Formula; System; Method; Remark; Result
neutral Cs atom interacting with a neutral Ir atom in vacuum; lowest state found, impact parameter b = 0, vs. E_cm; scalar-relativistic CCSD(T); not checked against measurements; distance of closest approach (at 300 eV) 1.028 Å
neutral Y atom interacting with a neutral Sn atom in vacuum; lowest state found, impact parameter b = 0, vs. E_cm; scalar-relativistic LDA; not checked against measurements; "distance of closest approach (at 1000 eV) 0.694 Å; distance of closest approach (at 3000 eV) 0.4892 Å"
neutral Mg atom interacting with a neutral W atom in vacuum; lowest state found, impact parameter b = 0, vs. E_cm; scalar-relativistic CCSD(T); not checked against measurements; "distance of closest approach (at 300 eV) 0.763 Å; distance of closest approach (at 1000 eV) 0.540 Å; distance of closest approach (at 3000 eV) 0.3731 Å"
neutral W atom interacting with a neutral Re atom in vacuum; lowest state found, impact parameter b = 0, vs. E_cm; scalar-relativistic PBE0; not checked against measurements; "distance of closest approach (at 300 eV) 0.979 Å; distance of closest approach (at 1000 eV) 0.758 Å; distance of closest approach (at 3000 eV) 0.578 Å"
an isolated pair of neutral Cl and Hg atoms; lowest electronic state found, head-on collision, by centre-of-mass energy; scalar-relativistic r2SCAN; not checked against measurements; "distance of closest approach (at 1 eV) 1.907 Å; distance of closest approach (at 3 eV) 1.798 Å; distance of closest approach (at 10 eV) 1.603 Å; distance of closest approach (at 30 eV) 1.372 Å; distance of closest approach (at 100 eV) 1.091 Å; distance of closest approach (at 300 eV) 0.852 Å"
neutral Ni atom interacting with a neutral Se atom in vacuum; lowest state found, impact parameter b = 0, vs. E_cm; scalar-relativistic MP2; not checked against measurements; "distance of closest approach (at 3 eV) 1.551 Å; distance of closest approach (at 10 eV) 1.402 Å; distance of closest approach (at 30 eV) 1.218 Å; distance of closest approach (at 100 eV) 0.991 Å"
an isolated pair of neutral Co and Ag atoms; lowest electronic state found, head-on collision, by centre-of-mass energy; scalar-relativistic LDA; not checked against measurements; "distance of closest approach (at 1000 eV) 0.606 Å; distance of closest approach (at 3000 eV) 0.4336 Å"
neutral S atom interacting with a neutral Sc atom in vacuum; lowest state found, impact parameter b = 0, vs. E_cm; scalar-relativistic MP2; not checked against measurements; "distance of closest approach (at 1 eV) 1.620 Å; distance of closest approach (at 3 eV) 1.562 Å; distance of closest approach (at 30 eV) 1.209 Å; distance of closest approach (at 100 eV) 0.938 Å; distance of closest approach (at 300 eV) 0.701 Å; distance of closest approach (at 1000 eV) 0.4529 Å"